Calculations on rhombohedral Al4GaP4As (R3m) with GFN1-xTB (tight binding) (remark: without LO-TO splitting) yield a top zone-centre optical mode of 424 cm^-1.